DFT results

Ca(NH3)(H5BN)2 (P21/c) was studied in r2SCAN+rVV10, where its in-plane electron mass equals 1.9 m_e, its n-type DOS effective mass equals 2.7 m_e, its NC (300 K) equals 1.1e+20 per cm³, its E_CB2 − E_CB1 equals 0.00 eV, its hole effective mass equals 2.6 m_e and its in-plane mh* equals 3.0 m_e.
USbAs (P4/nmm) was studied in DFT-r2SCAN, where its reflectivity at 450 nm equals 48 %, its reflectivity at 550 nm equals 51 %, its reflectivity at 633 nm equals 52 % and its reflectivity at 650 nm equals 53 %.
Within DFT-r2SCAN, Th2Co7 (P63/mmc) is found to have a 6d-projected local density of states at the Fermi level per eV per thorium atom of 0.45, a 5f-projected local density of states at the Fermi level per eV per thorium atom of 0.22 and a 3d-projected local density of states at the Fermi level per eV per cobalt atom of 0.95.
Within DFT-r2SCAN, TiNb6In (Pm-3) is found to have a shear elastic modulus of 51.1 GPa, a Young's modulus of 139 GPa, a negative ratio of transverse to axial strain of 0.36, a ρ_calc of 8.16 g cm⁻³, a bulk modulus B of 162 GPa and a universal anisotropy index A^U of 0.03.